* BaLu2O4 [Cmcm], neutral Lu vacancy (V_Lu): r2SCAN change of the net moment by a vacancy 1 μB
* Cs2AgNbTe4 [Fddd], neutral Te vacancy (V_Te): r2SCAN+rVV10 change of the net moment by a vacancy 0.00 μB
* BiSbTe3 [P2/m], neutral Sb vacancy (V_Sb): r2SCAN+rVV10 change of the net moment by a vacancy 0.00 μB
* CaRhAs2 [Pnma], neutral Ca vacancy (V_Ca): r2SCAN change of the net moment by a vacancy 0.00 μB
* CuHg2Te3 [Imm2], neutral Cu vacancy (V_Cu): r2SCAN+rVV10 change of the net moment by a vacancy 0.00 μB
* CaCu6O8 [Fm-3m], neutral O vacancy (V_O): r2SCAN change of the net moment by a vacancy -3.39 μB
* SrPdGa3 [Cmcm], neutral Sr vacancy (V_Sr): r2SCAN change of the net moment by a vacancy 0.00 μB
* Ca3Ag3Zn8 [Immm], neutral Zn vacancy (V_Zn): r2SCAN+rVV10 change of the net moment by a vacancy 0.00 μB